{"formula": "gas-phase dissociation Zr(NH2)(NMe2)⁺ → Zr(NMe2) + NH2⁺", "xc": "ωB97M-V//ωB97X-D3(BJ)", "remark": "not checked against measurements; a ground state's spin is unsure", "dissociation energy D_0 [eV]": 9.69}